Simulation summary

ScNi4Zn [F-43m] was studied in r2SCAN+rVV10, where its mass per unit volume equals 7.74 g/cm³, its energy relative to the most stable decomposition products equals -31 meV atom⁻¹, its cohesive energy equals 4.64 eV atom⁻¹ and its total DOS at the Fermi energy equals 0.59 per eV per atom.
Within HSE06 with spin-orbit coupling where it matters, over all directions, SrCd3O4 [Cmmm] is found to have a conduction-band effective mass of 0.21 m_0.
The (0001) surface of AgPd2Se3 [P-3m1] was studied in the study of adsorption in HSE06 (starting from r2SCAN+rVV10's structures), where its HSE06-calculated oxygen adsorption energy ΔE_O equals 2.68 eV, its HSE06-calculated sulfur adsorption energy ΔE_S equals 0.93 eV and its difference in adsorption energies (O minus S) at the HSE06 level equals 1.75 eV.
BaCo2B2 [I4/mmm] was studied in r2SCAN, where its E_f equals -0.2 eV atom⁻¹.
The (10-11) face of hcp osmium was studied in r2SCAN, where its γ_surf equals 3.7 J/m2.
Within r2SCANh, a neutral W monovacancy in double perovskite barium manganese tungstate is found to have a M_tot(with vacancy) − M_tot(pristine) of 0.00 Bohr magnetons.
Sb2AsSe2 [C2/m] was studied in r2SCAN+rVV10, where its E_f equals -0.2 eV atom⁻¹.
BiAsS3 [Pnma] was studied in HSE06, where its calculated energy band gap equals 1.2 eV.
Within a learned potential, harmonic, on a structure that the potential relaxed and DFT didn't, Be31FeO32 [Fmm2] is found to have a wavenumber of the lowest-lying q = 0 optical phonon computed with an ML potential (negative for an unstable mode) of 121 cm⁻¹, a highest Γ-point phonon frequency without LO-TO splitting (machine-learning potential) of 1054 cm⁻¹, a lowest cell-doubling zone-boundary phonon frequency (MLIP, imaginary modes shown as negative) of 105 cm⁻¹, a wavenumber of the largest imaginary mode from a machine-learned force field (written as negative, 0 if absent) of 0 cm⁻¹, an upper limit of the phonon spectrum predicted by an ML potential of 1141 cm⁻¹ and a first moment of the normalised phonon DOS from a machine-learned potential of 619 cm⁻¹.
Within r2SCAN+rVV10, Pd2Te3 [R-3m] is found to have a shear modulus of 28 GPa and a Young's modulus E of 74 GPa.
Within r2SCAN, the (1 1 1) face of thortveitite-type calcium pyroarsenate [C2/m] is found to have a γ_surf of 0.8 J/m2.
The (01-15) surface of Sc3Fe7B2 [R-3m] was studied in r2SCAN, where its γ_surf equals 2.3 J/m2.